crystal	space group	case	method	remark	result
Ti$_2$Nb$_3$Ru$_5$	P4/mmm	-	PBEsol	-	formation enthalpy -0.41 eV atom⁻¹
WCo$_3$Si$_5$	I$\bar{4}$m2	+1.6% biaxial strain in the (001) plane	HSE06	-	calculated energy band gap 0.00 eV
Pb5SnS3Te3	P3m1	-	WC	-	volume per atom 28.8 Å³/atom
Na$_4$Li$_4$HfZrO$_8$	P$\bar{1}$	-	PBEsol	-	calculated minimum direct band gap 3.390 eV
BaFeNiP$_2$	F222	-	LDA+SOC	-	magnetic moment 0.00 μ_B/atom
CrGeO$_4$	P$\bar{4}$2$_1$m	-	r²SCAN	-	formation enthalpy -1.98 eV atom⁻¹
MnFe$_2$Co$_4$Pt$_2$	P3m1	-2% biaxial strain in the (0001) plane	HSE06	doubtful: the cells may be in different spin or electronic states, so their differences needn't come from the stated change	average DOS within approximately ±0.2 eV of the Fermi level 0.307 states/eV per atom; spin polarization near the Fermi level -25.28 %; maximum site-projected spin moment 3.634 μB
C6H6In2F2O4	P-1	-	HSE06+D3	-	calculated minimum direct band gap 4.495 eV